DFT results

r²SCAN+rVV10 run on unsupported 10-cation-layer Hf0.5Zr0.5O2 (011) slab cleaved from the monoclinic P21/c phase, Hf and Zr in alternate planes, bare (remark: not checked against measurements) finished: mean cation–O bond length for 2-coordinate O at the surface = 1.98 Å, avg. Bader charge of surface O (CN = 2) = -1.21 e, mean cation–O bond length for 3-coordinate O at the surface = 2.12 Å, avg. Bader charge of surface O (CN = 3) = -1.32 e
r²SCAN+rVV10 run on a free-standing (011) film of 12 cation layers cut from polar orthorhombic (Pca21) ZrO2, polar axis c, with 1 × (OH⁻ added on the positive face and H⁺ added on the negative face) per 38 Å² cell (remark: not checked against measurements) finished: mean cation–O bond length for 2-coordinate O on the positively polarized surface = 1.99 Å, mean Bader charge of 2-coordinate oxygen at the positively polarised face = -1.26 e, mean cation–O bond length for 3-coordinate O on the positively polarized surface = 2.11 Å, mean Bader charge of 3-coordinate oxygen at the positively polarised face = -1.30 e, average cation–OH bond length for 1-fold coordinated OH on the positive polar surface = 1.94 Å, mean Bader charge on OH bonded to 1 cation at the positive polar face = -0.64 e
r²SCAN+rVV10 run on a free-standing (100) film of 3 cation layers cut from monoclinic (P21/c) HfO2, bare (remark: not checked against measurements; it may have no barrier to the lower form; only metastable) finished: average metal–oxygen bond distance for O bonded to 2 cations on the side with the lower vacuum level = 1.98 Å, avg. O Bader charge (bound to 2 cations, lower-E_vac face) = -1.27 e, average metal–oxygen bond distance for O bonded to 3 cations on the side with the lower vacuum level = 2.15 Å, avg. O Bader charge (bound to 3 cations, lower-E_vac face) = -1.35 e